Calculated properties

| Formula | Space group | Method | Enthalpy of formation [eV atom⁻¹] |
|---|---|---|---|
| NaZnSb (sodium zinc antimonide) | #186 | DFT (r2SCAN) | -0.41 |